Within rev-vdW-DF2, the reaction HCHO* → CH2* + O* on Mo(321) is found to have a d_TS(C-O), breaking bond of 1.71 Å, a modulus of the imaginary harmonic frequency of the transition structure on a rigid slab of 480 cm-1, a q_ads(TS), net Bader charge of -1.24 e and a ZPVE correction to the forward barrier height of -0.06 eV.

the surface reaction CHOH_ads → CH_ads + OH_ads at the Al/Sc-terminated (111) surface of Al3Sc was studied in rev-vdW-DF2, where its d_TS(C-O), breaking bond equals 1.97 Å, its modulus of the imaginary harmonic frequency of the transition structure on a rigid slab equals 363 cm-1, its q_ads(TS), net Bader charge equals -1.76 e and its ZPVE correction to the forward barrier height equals -0.07 eV.

the loss of one O atom from adsorbed CH2CHCH2O to the Ru(0001) surface, leaving CH2CHCH2* and O* was studied in rev-vdW-DF2, where its d_TS(C-O), breaking bond equals 1.92 Å, its modulus of the imaginary harmonic frequency of the transition structure on a rigid slab equals 467 cm-1, its q_ads(TS), net Bader charge equals -0.89 e and its ZPVE correction to the forward barrier height equals -0.06 eV.

the reaction COH* → OH* + C* on Si-terminated hexagonal MoSi2(10-11) was studied in rev-vdW-DF2, where its d_TS(C-O), breaking bond equals 1.83 Å, its modulus of the imaginary harmonic frequency of the transition structure on a rigid slab equals 271 cm-1, its q_ads(TS), net Bader charge equals -2.16 e and its ZPVE correction to the forward barrier height equals -0.05 eV.

Within rev-vdW-DF2, the cleavage of adsorbed CH3NC(CH3)(O)NCH3 into a surface-bound N,N'-dimethylacetamidinate ligand and one oxygen adatom on Rh(111) (Me-amd: N,N'-dimethylacetamidinate) is found to have a d_TS(C-O), breaking bond of 1.62 Å, a modulus of the imaginary harmonic frequency of the transition structure on a rigid slab of 227 cm-1, a q_ads(TS), net Bader charge of -0.86 e and a ZPVE correction to the forward barrier height of -0.04 eV.

the elementary step COOH* + * → CO* + OH* on Ir(211) was studied in rev-vdW-DF2, where its d_TS(C-O), breaking bond equals 1.62 Å, its modulus of the imaginary harmonic frequency of the transition structure on a rigid slab equals 239 cm-1, its q_ads(TS), net Bader charge equals -0.36 e and its ZPVE correction to the forward barrier height equals -0.07 eV.

the loss of one O atom from adsorbed CH3O to the N/Ti-terminated TiN(100) surface, leaving CH3* and O* was studied in rev-vdW-DF2 (remark: a structure isn't fully relaxed), where its d_TS(C-O), breaking bond equals 2.00 Å, its modulus of the imaginary harmonic frequency of the transition structure on a rigid slab equals 596 cm-1, its q_ads(TS), net Bader charge equals -0.87 e and its ZPVE correction to the forward barrier height equals -0.12 eV.

the loss of one O atom from adsorbed HCO to the Ni/Si-terminated NiSi(111) surface, leaving CH* and O* was studied in rev-vdW-DF2, where its d_TS(C-O), breaking bond equals 1.92 Å, its modulus of the imaginary harmonic frequency of the transition structure on a rigid slab equals 372 cm-1, its q_ads(TS), net Bader charge equals -2.17 e and its ZPVE correction to the forward barrier height equals -0.06 eV.

Within rev-vdW-DF2, the elementary step *CH3C(O)2CHC(CH3)O → *acac + *O over Ni(111) (acac: acetylacetonate) is found to have a d_TS(C-O), breaking bond of 1.74 Å, a modulus of the imaginary harmonic frequency of the transition structure on a rigid slab of 319 cm-1, a q_ads(TS), net Bader charge of -1.60 e and a ZPVE correction to the forward barrier height of -0.03 eV.

the loss of one O atom from adsorbed HCHO to the Pt(111) surface, leaving CH2* and O* was studied in rev-vdW-DF2, where its d_TS(C-O), breaking bond equals 2.24 Å, its modulus of the imaginary harmonic frequency of the transition structure on a rigid slab equals 356 cm-1, its q_ads(TS), net Bader charge equals -0.53 e and its ZPVE correction to the forward barrier height equals -0.09 eV.

Within rev-vdW-DF2, the loss of one O atom from adsorbed CH3C(CH)O to the Al/Co-terminated CoAl(110) surface, leaving CH3CCH* and O* is found to have a d_TS(C-O), breaking bond of 1.80 Å, a modulus of the imaginary harmonic frequency of the transition structure on a rigid slab of 398 cm-1, a q_ads(TS), net Bader charge of -1.86 e and a ZPVE correction to the forward barrier height of -0.07 eV.

Within rev-vdW-DF2, splitting of adsorbed CO into adsorbed carbon and adsorbed O on Si-terminated NiSi2(111) is found to have a d_TS(C-O), breaking bond of 2.42 Å, a modulus of the imaginary harmonic frequency of the transition structure on a rigid slab of 261 cm-1, a q_ads(TS), net Bader charge of -2.78 e and a ZPVE correction to the forward barrier height of -0.05 eV.

the loss of one O atom from adsorbed CCCH2O to the Cu(111) surface, leaving CH2CC* and O* was studied in rev-vdW-DF2, where its d_TS(C-O), breaking bond equals 2.12 Å, its modulus of the imaginary harmonic frequency of the transition structure on a rigid slab equals 299 cm-1, its q_ads(TS), net Bader charge equals -1.25 e and its ZPVE correction to the forward barrier height equals -0.09 eV.

Within rev-vdW-DF2, CH3OH dissociation into CH3 and OH on the Si-terminated (011) surface of IrSi (lattice axes b < a < c) is found to have a d_TS(C-O), breaking bond of 2.20 Å, a modulus of the imaginary harmonic frequency of the transition structure on a rigid slab of 350 cm-1, a q_ads(TS), net Bader charge of -0.51 e and a ZPVE correction to the forward barrier height of -0.14 eV.

Within rev-vdW-DF2, CH2* + OH* formation from CH2OH* on the (10-11) plane of ε-TaN with a terminating N layer is found to have a d_TS(C-O), breaking bond of 1.94 Å, a modulus of the imaginary harmonic frequency of the transition structure on a rigid slab of 458 cm-1, a q_ads(TS), net Bader charge of -0.72 e and a ZPVE correction to the forward barrier height of -0.09 eV.

dissociation of adsorbed HCO into adsorbed CH and an adsorbed O atom on Al-terminated γ-TiAl(110) was studied in rev-vdW-DF2, where its d_TS(C-O), breaking bond equals 1.79 Å, its modulus of the imaginary harmonic frequency of the transition structure on a rigid slab equals 547 cm-1, its q_ads(TS), net Bader charge equals -2.42 e and its ZPVE correction to the forward barrier height equals -0.06 eV.